crystal & space group & case & functional & remark & result \\
\hline
AlSc & Pm$\bar{3}$m & Al$_{\mathrm{i}}$ & PBEsol + transition-state theory with r2SCAN vibrations & the same calculation in r2SCAN missed its lab check on diffusion in compounds & log10 of the defect's own diffusion coefficient in cm²/s at 300 °C -9.2 \\
the Zr vacancy on Si-terminated CrB-type ZrSi(010) & - & ideal cut, lowest-energy termination & RPBE + transition-state theory with r2SCAN vibrations & the same calculation in r2SCAN missed its lab check on pure metals' adatoms & log10 of the defect's own diffusion coefficient in cm²/s at 300 °C (across [001]) -24.9; log10 of the surface mass-transport diffusivity δD in cm³/s at 100 °C (across [001], stoichiometric crystal) -70.5; log10 of the surface mass-transport diffusivity δD in cm³/s at 300 °C (across [001], stoichiometric crystal) -48.5; log10 of the surface mass-transport diffusivity δD in cm³/s at 400 °C (across [001], stoichiometric crystal) -42.5 \\
Si adatom on Rh-terminated Pnma Rh2Si(100) & - & most stable termination, unreconstructed & RPBE + transition-state theory with r2SCAN vibrations & the same calculation in r2SCAN missed its lab check on pure metals' adatoms & log10 of the defect's own diffusion coefficient in cm²/s at 300 °C (along [010]) -10.3; log10 of the surface mass-transport diffusivity δD in cm³/s at 100 °C (along [010], stoichiometric crystal) -41.4; log10 of the surface mass-transport diffusivity δD in cm³/s at 300 °C (along [010], stoichiometric crystal) -30.0; log10 of the surface mass-transport diffusivity δD in cm³/s at 400 °C (along [010], stoichiometric crystal) -26.8 \\
V_Si on the Ru/Si-terminated (110) surface of CsCl-type RuSi & - & bulk-terminated surface & r2SCAN + transition-state theory with r2SCAN vibrations & this method missed its lab check on pure metals' adatoms & log10 of the defect's own diffusion coefficient in cm²/s at 300 °C (across [001]) -17.5; log10 of the surface mass-transport diffusivity δD in cm³/s at 100 °C (across [001], stoichiometric crystal) -66.4; log10 of the surface mass-transport diffusivity δD in cm³/s at 300 °C (across [001], stoichiometric crystal) -46.5; log10 of the surface mass-transport diffusivity δD in cm³/s at 400 °C (across [001], stoichiometric crystal) -41.0 \\
titanium vacancy at a C54-structured TiSi$_{2}$ surface with (111) orientation and an outermost Si layer & - & ideal cut, with a the shortest axis and c the longest & r2SCAN + transition-state theory with r2SCAN vibrations & this method missed its lab check on pure metals' adatoms; a lower path may exist; uses lower magnetic states in which it wasn't relaxed; another, rearranged cut of this plane is lower & log10 of the defect's own diffusion coefficient in cm²/s at 300 °C (along [-110]) -24.6; log10 of the surface mass-transport diffusivity δD in cm³/s at 100 °C (along [-110], stoichiometric crystal) -60.4; log10 of the surface mass-transport diffusivity δD in cm³/s at 300 °C (along [-110], stoichiometric crystal) -41.6; log10 of the surface mass-transport diffusivity δD in cm³/s at 400 °C (along [-110], stoichiometric crystal) -36.4 \\
the Si adatom on Si-terminated CuAl2-type Ta2Si(211) & - & top atoms shifted to the lowest form found in the cut's own cell & r2SCAN + transition-state theory with r2SCAN vibrations & this method missed its lab check on pure metals' adatoms; this form of the face wouldn't be stable in equilibrium & log10 of the defect's own diffusion coefficient in cm²/s at 300 °C (along [-111]) -11.5 \\
Al_ads on the Al/Cu-terminated (20$\bar{1}$) surface of CuAl (C2/m) & - & most stable displacive 1×1 reconstruction found, indexed in the β = 125° cell & PBEsol + transition-state theory with r2SCAN vibrations & the same calculation in r2SCAN missed its lab check on pure metals' adatoms; this form of the face wouldn't be stable in equilibrium & log10 of the defect's own diffusion coefficient in cm²/s at 300 °C (along [0-10]) -6.4; log10 of the surface mass-transport diffusivity δD in cm³/s at 100 °C (along [0-10], stoichiometric crystal) -19.8; log10 of the surface mass-transport diffusivity δD in cm³/s at 300 °C (along [0-10], stoichiometric crystal) -16.3; log10 of the surface mass-transport diffusivity δD in cm³/s at 400 °C (along [0-10], stoichiometric crystal) -15.3 \\
the Al adatom on Al-terminated D023 Al3Zr(112) & - & ideal cut, lowest-energy termination & r2SCAN + transition-state theory with r2SCAN vibrations & this method missed its lab check on pure metals' adatoms; may include the magnetism of the slab's underside & log10 of the defect's own diffusion coefficient in cm²/s at 300 °C (across [-110]) -11.7; log10 of the surface mass-transport diffusivity δD in cm³/s at 100 °C (across [-110], stoichiometric crystal) -32.1; log10 of the surface mass-transport diffusivity δD in cm³/s at 300 °C (across [-110], stoichiometric crystal) -23.9; log10 of the surface mass-transport diffusivity δD in cm³/s at 400 °C (across [-110], stoichiometric crystal) -21.7 \\